| compound | space group | system | theory | result |
|---|---|---|---|---|
| Sn<sub>2</sub>P<sub>2</sub>Se<sub>6</sub> (tin hexaselenohypodiphosphate) | Pc | - | r2SCAN+rVV10 and r2SCAN | mean longitudinal polar phonon 15 meV |
| β-bismuth orthoniobate | - | at 300 kelvin | DFT (r2SCAN) | median free path (heat carriers) 14 nm; median speed (heat carriers) 2.1 km/s; median lifetime (heat carriers) 6.7 ps |
| SrCuScSe2S | Cmcm | holes | HSE06 with spin–orbit coupling | highest power factor over relaxation time (300 K) 5.0 ×10¹⁰ W/(m K² s); highest power factor over relaxation time (600 K) 18 ×10¹⁰ W/(m K² s); highest power factor over relaxation time (900 K) 34 ×10¹⁰ W/(m K² s) |
| Sr2Ca3Bi2Cu4O12 | I4/mmm | - | r2SCAN+rVV10 | net moment 0.00 μB per atom |